Computed values

| formula | space group | system | method | remark | CBM effective mass [m0] |
|---|---|---|---|---|---|
| Ba₃ZnP₂O | P4/mmm | pressurized to 1.5 GPa | PBEsol | doubtful: the gap is so narrow that the bands may be inverted | 0.40 |
| CuGaSi₂O₆ | R3 | pressurized to 5 GPa | PBEsol | - | 0.37 |
| Li₈ZrSnO₈ | Amm2 | - | LDA | - | 0.68 |
| C₃H₁₂AlN | R3m | +1.2% equibiaxial strain in (11-20) | v2-sregTM | - | 1.73 |